1. YPt2Cu2 (No. 139): vdW-DF-C09 (remark: doubtful: it includes the strain energy of another functional's geometry) E_form -0.5 eV/atom
2. Sc4Ni6SnGe3 (Pm): MACE-MPA-0 (machine-learned potential) cell volume per atom 16 Å3/atom
3. Sc4Pt2AuAg(11-20) slab (No. 166), film thickness 9.3 Å: HSE06 calculated bandgap energy 0.0 eV
4. Y2PTe (R-3m), neutral P vacancy, 28-atom cell: r²SCAN mean outward relaxation of the nearest neighbours around the defect 0.091 Å, maximum host-atom displacement 0.093 Å